Simulation summary

Bi₂MgBa₂ (Cmc2₁, No. 36), Ba self-interstitial, in the growth that favours it most
functional: r2SCAN+rVV10 with HSE06 band edges
remark: further charges may be stable
ΔEf(q = +2) with the Fermi energy at the VBM: -0.03 eV
ΔEf(q = +1) with the Fermi energy at the VBM: 0.89 eV
ΔEf(q = 0) with the Fermi energy at the VBM: 1.83 eV

Rb4P2S6·6H2O (P21/c), (010) surface, ending in RbO over SH2, from the bulk band edges
functional: HSE06
CBM depth below vacuum: 0.99 eV